Calculated properties

crystal & symmetry & theory & result \\
\hline
triclinic V8BaO16 & P-1, triclinic & r2SCAN+U & formation enthalpy -2.60 eV atom⁻¹ \\
GaSbTe & Pnma & r2SCAN+rVV10 & bulk elastic modulus 20 GPa \\
rock-salt ScS & Fm-3m & a learned potential, harmonic, on a structure that the potential relaxed and DFT didn't & minimum optical mode frequency at Γ from a machine-learning force field (MLFF, imaginary modes negative) 339 cm-1; highest Γ-point phonon frequency without LO-TO splitting (machine-learning potential) 339 cm-1; lowest cell-doubling zone-boundary phonon frequency (MLIP, imaginary modes shown as negative) 91 cm-1; most negative phonon frequency (MLIP, 0 if no imaginary modes) 0 cm-1; MLIP maximum phonon frequency 350 cm-1; mean phonon frequency ⟨ω⟩ (MLIP) 231 cm-1 \\
hexagonal Ni2SbTe & P-6m2, hexagonal & DFT-PBEsol & formation enthalpy -0.26 eV atom⁻¹ \\